Task: estimate the r2SCAN+U result for triclinic FeInHf2O6 (space group P-1) (remark: the magnetic order is undecided).
Answer: magnetization M 0.40 μ_B/atom